Simulation summary

We ran PBEsol on PtSiTa (Pnma) (under biaxial strain of +1.5% in the (001) plane, other dimensions fixed) and found that its average DOS within approximately ±0.4 eV of the Fermi level is 0.525 states/eV per atom, its energy relative to the unstrained structure is 10.89 meV per atom and its mean biaxial stress (tension positive) is 7.464 GPa.
When BaRhSi (P213) (under biaxial strain of -3% in the (110) plane, other dimensions fixed) is calculated with PBEsol, the average DOS within approximately ±0.4 eV of the Fermi level is 0.698 states/eV per atom, the energy relative to the unstrained structure is 23.19 meV per atom and the mean biaxial stress (tension positive) is -5.428 GPa.
When S10Sn4Ta (P-3m1) is calculated with r2SCAN+rVV10, the average DOS within approximately ±0.4 eV of the Fermi level is 0.152 states/eV per atom.
We ran PBEsol on Hf3ScGe4Sb4 (Amm2) and found that its average DOS within approximately ±0.4 eV of the Fermi level is 0.416 states/eV per atom and its configurational energy (I4mm ordering taken as zero) is 1.638 meV per atom.
We ran LDA on ordered Sn1.5Si0.5Pb (P3m1) (using the Sn3Ge2Si cell parameters) and found that its average DOS within approximately ±0.4 eV of the Fermi level is 0.165 states/eV per atom.
When ordered Hf0.5Zr0.5Ni2 (P-3m1) is calculated with HISS, the average DOS within approximately ±0.4 eV of the Fermi level is 0.502 states/eV per atom.
When S6Si5 (C2/m) is calculated with PBEsol, the average DOS within approximately ±0.4 eV of the Fermi level is 0.287 states/eV per atom.
When Cu2MoSe4 (Aem2) is calculated with rev-vdW-DF2 (remark: doubtful: it relaxed to a cell whose proportions differ from the given one's by over 8%), the average DOS within approximately ±0.4 eV of the Fermi level is 0.514 states/eV per atom and the configurational energy (I-42m ordering taken as zero) is 204.8 meV per atom.